DFT results

Calculations on Ga2InLa8 in C2/m, #12 with r2SCAN yield a Bader partial charge averaged over La sites of 0.65 e, a Bader partial charge averaged over In sites of -1.69 e and a Bader partial charge averaged over Ga sites of -1.74 e.

Calculations on AlBa3InSn2 in Imm2, #44 with r2SCAN yield a Bader partial charge averaged over Ba sites of 1.21 e, a Bader partial charge averaged over In sites of -0.88 e, a Bader partial charge averaged over Al sites of 0.38 e and a Bader partial charge averaged over Sn sites of -1.56 e.

Calculations on Ag8Ga2In in C2/m, #12 with r2SCAN yield a Bader partial charge averaged over Ag sites of -0.11 e, a Bader partial charge averaged over In sites of 0.44 e and a Bader partial charge averaged over Ga sites of 0.23 e.

With r2SCAN, we obtain for Al2Mg3Y2 in Cmmm, #65 a Bader partial charge averaged over Y sites of 1.26 e, a Bader partial charge averaged over Mg sites of 0.06 e and a Bader partial charge averaged over Al sites of -1.35 e.

With r2SCAN+rVV10, we obtain for Ca5PuTe6 in C2/m a Bader partial charge averaged over Ca sites of 1.46 e, a Bader partial charge averaged over Pu sites of 1.42 e and a Bader partial charge averaged over Te sites of -1.46 e.

With r2SCAN, we obtain for Nb2O6Sr in P63/mcm, #193 a Bader partial charge averaged over Sr sites of 1.72 e, a Bader partial charge averaged over Nb sites of 2.86 e and a Bader partial charge averaged over O sites of -1.24 e.

With r2SCAN, we obtain for ordered Sn0.5Ge0.25Si0.25 in I-42d, #122 a Bader partial charge averaged over Sn sites of 0.32 e, a Bader partial charge averaged over Ge sites of -0.37 e and a Bader partial charge averaged over Si sites of -0.27 e.

With r2SCAN+rVV10, we obtain for BrF2Tl in C2/m, #12 a Bader partial charge averaged over Tl sites of 1.63 e, a Bader partial charge averaged over Br sites of -0.27 e and a Bader partial charge averaged over F sites of -0.68 e.

Calculations on Bi3PdSr3 in C2/m, #12 with r2SCAN+rVV10 yield a Bader partial charge averaged over Sr sites of 1.35 e, a Bader partial charge averaged over Pd sites of -0.81 e and a Bader partial charge averaged over Bi sites of -1.09 e.

With r2SCAN, we obtain for LaAl(PO4)2 in P-3 a Bader partial charge averaged over La sites of 2.30 e, a Bader partial charge averaged over Al sites of 2.63 e, a Bader partial charge averaged over P sites of 3.90 e and a Bader partial charge averaged over O sites of -1.59 e.

Calculations on Sm4Mg3Co2 in P2/m with r2SCAN yield a Bader partial charge averaged over Sm sites of 0.92 e, a Bader partial charge averaged over Mg sites of -0.03 e and a Bader partial charge averaged over Co sites of -1.79 e.

Calculations on Ba4NiO30Ta10 in C2, #5 with r2SCAN+U yield a Bader partial charge averaged over Ba sites of 1.65 e, a Bader partial charge averaged over Ni sites of 1.36 e, a Bader partial charge averaged over Ta sites of 3.06 e and a Bader partial charge averaged over O sites of -1.29 e.

Calculations on Ag6Ba12In in Im-3, #204 with r2SCAN yield a Bader partial charge averaged over Ba sites of 0.88 e, a Bader partial charge averaged over Ag sites of -1.25 e and a Bader partial charge averaged over In sites of -2.26 e.

Calculations on Ni2Sr2Zn3 in C2/m, #12 with r2SCAN yield a Bader partial charge averaged over Sr sites of 1.25 e, a Bader partial charge averaged over Ni sites of -0.74 e and a Bader partial charge averaged over Zn sites of -0.34 e.

With r2SCAN+rVV10, we obtain for Ag2Cl6SbTl in R-3, #148 a Bader partial charge averaged over Tl sites of 0.77 e, a Bader partial charge averaged over Ag sites of 0.62 e, a Bader partial charge averaged over Sb sites of 1.69 e and a Bader partial charge averaged over Cl sites of -0.62 e.

Calculations on B2TeO6 in P21/c with r2SCAN yield a Bader partial charge averaged over B sites of 2.42 e, a Bader partial charge averaged over Te sites of 3.53 e and a Bader partial charge averaged over O sites of -1.40 e.

With r2SCAN, we obtain for La7Co2Ga2 in Cmmm a Bader partial charge averaged over La sites of 0.89 e, a Bader partial charge averaged over Co sites of -1.72 e and a Bader partial charge averaged over Ga sites of -1.39 e.

Calculations on Ti3Ni4Zn in R-3m with r2SCAN yield a Bader partial charge averaged over Ti sites of 1.40 e, a Bader partial charge averaged over Ni sites of -1.03 e and a Bader partial charge averaged over Zn sites of -0.07 e.

Calculations on AgBiCl6Sr in P-31c, #163 with r2SCAN+rVV10 yield a Bader partial charge averaged over Ag sites of 0.67 e, a Bader partial charge averaged over Sr sites of 1.63 e, a Bader partial charge averaged over Bi sites of 1.73 e and a Bader partial charge averaged over Cl sites of -0.67 e.

Calculations on CdClSbSe2 in C2/m, #12 with r2SCAN+rVV10 yield a Bader partial charge averaged over Cd sites of 1.00 e, a Bader partial charge averaged over Sb sites of 1.09 e, a Bader partial charge averaged over Se sites of -0.71 e and a Bader partial charge averaged over Cl sites of -0.67 e.

With r2SCAN, we obtain for As2CrZr in P-3m1, #164 a Bader partial charge averaged over Zr sites of 1.64 e, a Bader partial charge averaged over Cr sites of 0.98 e and a Bader partial charge averaged over As sites of -1.31 e.

Calculations on Pd6ScZn in P4/mmm, #123 with r2SCAN yield a Bader partial charge averaged over Sc sites of 1.66 e, a Bader partial charge averaged over Pd sites of -0.37 e and a Bader partial charge averaged over Zn sites of 0.56 e.

Calculations on CsLaMo2O8 in P-3m1, #164 with r2SCAN yield a Bader partial charge averaged over Cs sites of 0.91 e, a Bader partial charge averaged over La sites of 2.30 e, a Bader partial charge averaged over Mo sites of 2.72 e and a Bader partial charge averaged over O sites of -1.08 e.

Calculations on Ba5I4Tl in I4/m, #87 with r2SCAN+rVV10 yield a Bader partial charge averaged over Tl sites of -2.20 e, a Bader partial charge averaged over Ba sites of 1.22 e and a Bader partial charge averaged over I sites of -0.97 e.

Calculations on Bi2La4N in P21/m, #11 with r2SCAN+rVV10 yield a Bader partial charge averaged over La sites of 1.29 e, a Bader partial charge averaged over Bi sites of -1.72 e and a Bader partial charge averaged over N sites of -1.71 e.

With r2SCAN, we obtain for B2Rh3 in R-3c, #167 a Bader partial charge averaged over Rh sites of -0.11 e and a Bader partial charge averaged over B sites of 0.16 e.

With r2SCAN+rVV10, we obtain for AsBrCl2Sr3 in P4/mmm, #123 a Bader partial charge averaged over Sr sites of 1.52 e, a Bader partial charge averaged over As sites of -2.02 e, a Bader partial charge averaged over Br sites of -0.83 e and a Bader partial charge averaged over Cl sites of -0.86 e.

With r2SCAN+rVV10, we obtain for Bi2Ga2In3 in C2/m, #12 a Bader partial charge averaged over In sites of 0.29 e, a Bader partial charge averaged over Ga sites of -0.05 e and a Bader partial charge averaged over Bi sites of -0.38 e.

Calculations on C3CrLa3 in Cmcm, #63 with r2SCAN yield a Bader partial charge averaged over La sites of 1.49 e, a Bader partial charge averaged over Cr sites of 0.77 e and a Bader partial charge averaged over C sites of -1.75 e.

With r2SCAN+rVV10, we obtain for C16H12N2S2 in P21/m, #11 a Bader partial charge averaged over C sites of 0.02 e, a Bader partial charge averaged over H sites of 0.07 e, a Bader partial charge averaged over N sites of -0.67 e and a Bader partial charge averaged over S sites of 0.10 e.

Calculations on Cs3Sc2Se6Y in C2/m, #12 with r2SCAN+rVV10 yield a Bader partial charge averaged over Cs sites of 0.77 e, a Bader partial charge averaged over Y sites of 1.97 e, a Bader partial charge averaged over Sc sites of 1.83 e and a Bader partial charge averaged over Se sites of -1.32 e.

Calculations on Cl2Cu3O6Se2 in P-1, #2 with r2SCAN+U yield a Bader partial charge averaged over Cu sites of 1.23 e, a Bader partial charge averaged over Se sites of 2.11 e, a Bader partial charge averaged over Cl sites of -0.61 e and a Bader partial charge averaged over O sites of -1.12 e.